We ran HSE06 on a Ca–Hf defect pair (Ca_Y–Hf_Y) in C-type yttrium oxide (-1 charge state, spin-1/2, at Y sites with 6 and 6 O neighbors at average distances of 2.28 and 2.28 Å respectively, near-C1 symmetry) and found that its net unpaired spin on all calcium atoms combined is 0.00 electrons, its net unpaired spin on all hafnium atoms combined is 0.00 electrons, its net unpaired spin on all oxygen atoms combined is 0.39 electrons and its net unpaired spin on all yttrium atoms combined is 0.61 electrons.

We ran r2SCAN on HSE06 geometries on Ca in an interstitial position in silicon (defect charge 0, total spin 1, approximate point group C3v) (remark: probably depends on the cell's size) and found that its net unpaired spin on all calcium atoms combined is 0.12 electrons and its net unpaired spin on all silicon atoms combined is 1.88 electrons.

When a Ca–H defect pair (Ca_Zr–H_i) in monoclinic zirconia (P2_1/c, no. 14) (0 charge state, S = 1/2, symmetry close to C1) is calculated with r2SCAN on HSE06 geometries (remark: this charge is never the stable one), the net unpaired spin on all calcium atoms combined is 0.01 electrons, the net unpaired spin on all hydrogen atoms combined is 0.00 electrons, the net unpaired spin on all oxygen atoms combined is 1.03 electrons and the net unpaired spin on all zirconium atoms combined is -0.04 electrons.

We ran r2SCAN on HSE06 geometries on a Ca–vacancy defect pair (Ca_Hf–V_O) in monoclinic hafnium oxide (+1 charge state, spin-1/2, at the O site with 3 Hf neighbors at an average distance of 2.08 Å, near-C1 symmetry) (remark: this charge is never the stable one) and found that its net unpaired spin on all calcium atoms combined is 0.00 electrons, its net unpaired spin on all hafnium atoms combined is -0.03 electrons and its net unpaired spin on all oxygen atoms combined is 1.03 electrons.

We ran r2SCAN on HSE06 geometries on a Ca–Sc defect pair (Ca_Ga–Sc_Ga) in gallium nitride (0 charge state, S = 1/2, symmetry close to C1) and found that its net unpaired spin on all calcium atoms combined is 0.04 electrons, its net unpaired spin on all gallium atoms combined is -0.03 electrons, its net unpaired spin on all nitrogen atoms combined is 0.99 electrons and its net unpaired spin on all scandium atoms combined is 0.00 electrons.